First-principles data

compound, symmetry, case, functional, remark, result
V2SiO5, No. 141, "Al(Si) center, substituted fraction x = 1/4", r²SCAN, -, "a-axis length 5.369 Å; unit-cell parameter c 12.45 Å; doped-site bond distance d_avg, averaged over the 4 nearest neighbours 1.735 Å; relative variation of the volume per atom 0.484 %"
Zn7S6Se, No. 44, -, r²SCAN, -, a-axis length 3.838 Å; b lattice parameter 26.88 Å; unit-cell parameter c 5.425 Å
NiC2N2S2, No. 12, "Fe(Ni) center, substituted fraction x = 1/4", r2SCAN+rVV10, -, "a-axis length 10.38 Å; b lattice parameter 3.594 Å; unit-cell parameter c 6.052 Å; doped-site bond distance d_avg, averaged over the 2 nearest neighbours 1.865 Å; relative variation of the volume per atom -0.570 %"
nickel tungstate (NiWO4), No. 14, -, r²SCAN, -, a-axis length 5.514 Å; b lattice parameter 4.679 Å; unit-cell parameter c 5.545 Å; crystallographic density D_x 7.820 g/cc; mean nearest-neighbour distance 1.912 Å; lattice angle β of the conventional cell 114.5 °
Sn5Ge7, No. 143, "Ga(Sn) center (next to 1 Ge and 3 Sn), substituted fraction x = 1/15", r²SCAN, -, "a-axis length 7.336 Å; unit-cell parameter c 7.048 Å; doped-site bond distance d_avg, averaged over the 4 nearest neighbours 2.575 Å; relative variation of the volume per atom -1.395 %"
Pd4AuIn3, No. 123, -, r²SCAN, -, a-axis length 3.311 Å; unit-cell parameter c 12.53 Å; crystallographic density D_x 11.69 g/cc; mean nearest-neighbour distance 2.794 Å; average distance from Au to its 14 nearest neighbors 2.995 Å
Be3HgZn2Te6, No. 156, -, r²SCAN, -, a-axis length 4.191 Å; unit-cell parameter c 20.99 Å
Pd10CdGaAs2, No. 47, "Ag(Pd) center (next to 2 As), 5% Ag substitution", r²SCAN, -, "a-axis length 3.967 Å; b lattice parameter 7.015 Å; unit-cell parameter c 8.018 Å; doped-site bond distance d_avg, averaged over the 2 nearest neighbours 2.644 Å; relative variation of the volume per atom 0.663 %"
Ca2Pd9Sb4, No. 164, "Y(Ca) center, 16.7% Y substitution", r²SCAN, "doubtful: the cells may differ in a second way, such as a distortion that only some of them made, so their differences needn't come from the stated change", "a-axis length 4.515 Å; unit-cell parameter c 16.28 Å; doped-site bond distance d_avg, averaged over the 14 nearest neighbours 3.205 Å; relative variation of the volume per atom 0.331 %"
NiAs-type magnesium telluride, -, "Sn(Te) center, substituted fraction x = 1/36", r²SCAN, -, "a-axis length 4.203 Å; unit-cell parameter c 6.902 Å; doped-site bond distance d_avg, averaged over the 6 nearest neighbours 3.011 Å; relative variation of the volume per atom 0.237 %"
TaNbMnB4, No. 44, "Sn(Ta) center, substituted fraction x = 1/5", GGA-PBEsol, -, "a-axis length 3.048 Å; b lattice parameter 3.216 Å; unit-cell parameter c 13.69 Å; doped-site bond distance d_avg, averaged over the 7 nearest neighbours 2.475 Å; relative variation of the volume per atom 1.031 %"
Cs2LiAlCl6, No. 225, -, r²SCAN, -, a-axis length 10.08 Å
CdSnAsSb, No. 9, "Ag(Cd) center, substituted fraction x = 1/8", r²SCAN, -, "a-axis length 8.975 Å; b lattice parameter 8.980 Å; unit-cell parameter c 7.595 Å; doped-site bond distance d_avg, averaged over the 4 nearest neighbours 2.651 Å; relative variation of the volume per atom -0.844 %"
Fr2NiO2, No. 139, -, r²SCAN, -, a-axis length 4.494 Å; unit-cell parameter c 13.83 Å
Ba3ScZr2O9, No. 164, -, r²SCAN, -, a-axis length 5.938 Å; unit-cell parameter c 7.279 Å
ZnInNO, No. 26, -, r²SCAN, -, a-axis length 3.456 Å; b lattice parameter 5.817 Å; unit-cell parameter c 5.468 Å; crystallographic density D_x 6.351 g/cc; mean nearest-neighbour distance 2.035 Å; average distance from N to its 4 nearest neighbors 2.055 Å
Si7C4Ge3, No. 1, -, r²SCAN, -, a-axis length 3.376 Å; b lattice parameter 4.824 Å; unit-cell parameter c 12.53 Å
Mg3Cu8In, No. 8, -, GGA-PBEsol, -, a-axis length 8.524 Å; b lattice parameter 4.920 Å; unit-cell parameter c 8.489 Å
Ni6ZnSn, No. 187, "Fe(Ni) center (site 2 of 2), substituted fraction x = 1/18", r²SCAN, -, "a-axis length 5.143 Å; unit-cell parameter c 4.138 Å; doped-site bond distance d_avg, averaged over the 12 nearest neighbours 2.561 Å; relative variation of the volume per atom 0.745 %"
SnHgS2, No. 156, "Bi(S) center (site 1 of 2), substituted fraction x = 1/18", r²SCAN, -, "a-axis length 3.682 Å; unit-cell parameter c 9.610 Å; doped-site bond distance d_avg, averaged over the 3 nearest neighbours 2.944 Å; relative variation of the volume per atom 0.435 %"
Cs2Li3GaO4, No. 72, -, r²SCAN, -, a-axis length 5.020 Å; b lattice parameter 9.985 Å; unit-cell parameter c 11.86 Å
Zr2AuB2, Cmmm, "Hf substituting for Zr, 1 in 12", r²SCAN, -, "a-axis length 3.137 Å; b lattice parameter 13.35 Å; unit-cell parameter c 3.401 Å; doped-site bond distance d_avg, averaged over the 6 nearest neighbours 2.492 Å; relative variation of the volume per atom -0.333 %"
copper metasilicate (CuSiO3), No. 51, "Te(Cu) center, substituted fraction x = 1/8", rVV10, not the ground state, "a-axis length 9.289 Å; b lattice parameter 2.894 Å; unit-cell parameter c 4.652 Å; doped-site bond distance d_avg, averaged over the 4 nearest neighbours 2.064 Å; relative variation of the volume per atom 5.825 %"
La4Pt, No. 87, "Zn(Pt) center, substituted fraction x = 1/5", r²SCAN, -, "a-axis length 9.311 Å; unit-cell parameter c 3.787 Å; doped-site bond distance d_avg, averaged over the 8 nearest neighbours 3.217 Å; relative variation of the volume per atom -0.445 %"
BaAs2O6, No. 15, "P(As) center (6-fold site), substituted fraction x = 1/8", r²SCAN, -, "a-axis length 7.331 Å; b lattice parameter 17.73 Å; unit-cell parameter c 4.925 Å; doped-site bond distance d_avg, averaged over the 6 nearest neighbours 1.731 Å; relative variation of the volume per atom -1.665 %"
Ba4SeTe3, No. 47, "P(Te) center (site 2 of 2), substituted fraction x = 1/12", r²SCAN, "doubtful: the run may have ended in a false, metastable or unconverged electronic or spin state", "a-axis length 4.890 Å; b lattice parameter 6.942 Å; unit-cell parameter c 9.829 Å; doped-site bond distance d_avg, averaged over the 6 nearest neighbours 3.367 Å; relative variation of the volume per atom -1.231 %"
Ba4Rh2Ag, No. 122, -, r²SCAN, -, a-axis length 9.844 Å; unit-cell parameter c 9.500 Å
Ga2SnTe, I-42d, -, r²SCAN, -, a-axis length 6.194 Å; unit-cell parameter c 12.50 Å; crystallographic density D_x 5.345 g/cc; mean nearest-neighbour distance 2.658 Å; shortest interatomic distance d_min 2.625 Å
Ta5NbRh2, No. 115, "W(Nb) center, substituted fraction x = 1/4", r²SCAN, -, "a-axis length 5.139 Å; unit-cell parameter c 5.118 Å; doped-site bond distance d_avg, averaged over the 14 nearest neighbours 2.970 Å; relative variation of the volume per atom -0.422 %"
MgTi3Co4, No. 166, "Pd(Co) center (next to 6 Co, 1 Mg and 7 Ti), substituted fraction x = 1/16", r²SCAN, -, "a-axis length 4.235 Å; unit-cell parameter c 20.75 Å; doped-site bond distance d_avg, averaged over the 14 nearest neighbours 2.787 Å; relative variation of the volume per atom 1.549 %"
MgScAu4Al2, R-3m, -, r²SCAN, -, a-axis length 4.558 Å; unit-cell parameter c 22.85 Å
β-Si3N4, P63/m, "Sb substituting for Si, 1 in 12", r²SCAN, -, "a-axis length 7.693 Å; unit-cell parameter c 2.964 Å; doped-site bond distance d_avg, averaged over the 4 nearest neighbours 2.027 Å; relative variation of the volume per atom 4.181 %"